Simulation summary

An O atom (bonded to 2 In and 1 Zn at 1.97 to 2.20 Å) in reduced-density amorphous InGaZnO₄ (ρ = 4.75 g cm⁻³) (defect-free, quenched sample 1) was studied in r2SCAN with semicore states (remark: such values missed their lab check; a learned potential made the glass), where its ¹⁷O C_Q equals 5.93 MHz.
Within scalar-relativistic r2SCAN, an isolated Be⁰–Zr⁰ atom pair (lowest electronic state found, the interaction energy over the bare nuclei's repulsion) (remark: not checked against measurements; r2SCAN's free Zr atom has a configuration that isn't the lowest in CCSD(T)) is found to have a screening function of the repulsive pair potential at 0.7 Å of 0.0418, a screening function of the repulsive pair potential at 0.8 Å of 0.0302, a screening function of the repulsive pair potential at 0.9 Å of 0.0214, a screening function of the repulsive pair potential at 1 Å of 0.0149, a screening function of the repulsive pair potential at 1.1 Å of 0.0103 and a screening function of the repulsive pair potential at 1.2 Å of 0.00717.